LAK + Landauer transport predicts that the Σ77 (645)[11-2] symmetric tilt grain boundary in fcc Al (remark: the same calculation in r2SCAN missed its lab check) has a specific resistance of 0.362 fΩ m², a mean electron reflection probability of 33.2 % and a Landauer conductance per area of 0.9149 ×10¹⁵ S/m².